Calculated properties

r2SCAN+rVV10 predicts that Bi₃ScS₆ (R3̄) has a rms displacement along one axis at 298 K (Bi) of 0.121 Å, a rms displacement along one axis at 298 K (Sc) of 0.109 Å and a rms displacement along one axis at 298 K (S) of 0.120 Å.
r²SCAN gives half-Heusler ZrIrAs (F-43m) a rms displacement along one axis at 298 K (Zr) of 0.061 Å, a rms displacement along one axis at 298 K (Ir) of 0.064 Å and a rms displacement along one axis at 298 K (As) of 0.067 Å.
r2SCAN+U gives Sc₂GaVO₆ (R3) a rms displacement along one axis at 298 K (Sc) of 0.066 Å, a rms displacement along one axis at 298 K (Ga) of 0.065 Å, a rms displacement along one axis at 298 K (V) of 0.061 Å and a rms displacement along one axis at 298 K (O) of 0.074 Å.
r²SCAN gives SrGa₂B₂O₇ (Cmcm) a rms displacement along one axis at 298 K (Sr) of 0.093 Å, a rms displacement along one axis at 298 K (Ga) of 0.077 Å, a rms displacement along one axis at 298 K (B) of 0.091 Å and a rms displacement along one axis at 298 K (O) of 0.100 Å.
r²SCAN predicts that CuSnF₆ (P1̄) has a rms displacement along one axis at 298 K (Cu) of 0.097 Å, a rms displacement along one axis at 298 K (Sn) of 0.091 Å and a rms displacement along one axis at 298 K (F) of 0.126 Å.
r2SCAN+rVV10 gives ordered BaSe₀.₂₅S₀.₇₅ (P2/m) a rms displacement along one axis at 298 K (Ba) of 0.100 Å, a rms displacement along one axis at 298 K (Se) of 0.106 Å and a rms displacement along one axis at 298 K (S) of 0.109 Å.
r²SCAN predicts that RbCo2Se3 (Cmcm) has a rms displacement along one axis at 298 K (Rb) of 0.190 Å, a rms displacement along one axis at 298 K (Co) of 0.132 Å and a rms displacement along one axis at 298 K (Se) of 0.154 Å.
r2SCAN+U gives Sr₂Mn(BO₃)₂ (C2/m) a rms displacement along one axis at 298 K (Sr) of 0.083 Å, a rms displacement along one axis at 298 K (Mn) of 0.080 Å, a rms displacement along one axis at 298 K (B) of 0.075 Å and a rms displacement along one axis at 298 K (O) of 0.091 Å.
r²SCAN gives Cu₂Cr₃SnS₈ (R3̄m) a rms displacement along one axis at 298 K (Cu) of 0.096 Å, a rms displacement along one axis at 298 K (Cr) of 0.077 Å, a rms displacement along one axis at 298 K (Sn) of 0.084 Å and a rms displacement along one axis at 298 K (S) of 0.080 Å.
r2SCAN+rVV10 gives Sr₃AsP (P2₁/c) a rms displacement along one axis at 298 K (Sr) of 0.112 Å, a rms displacement along one axis at 298 K (As) of 0.106 Å and a rms displacement along one axis at 298 K (P) of 0.104 Å.
r²SCAN gives Bi₂O₂Se (I4/mmm) a rms displacement along one axis at 298 K (Bi) of 0.108 Å, a rms displacement along one axis at 298 K (O) of 0.089 Å and a rms displacement along one axis at 298 K (Se) of 0.127 Å.
r²SCAN gives Ag2ZnIn2S5 (Cm) a rms displacement along one axis at 298 K (Ag) of 0.179 Å, a rms displacement along one axis at 298 K (Zn) of 0.125 Å, a rms displacement along one axis at 298 K (In) of 0.119 Å and a rms displacement along one axis at 298 K (S) of 0.122 Å.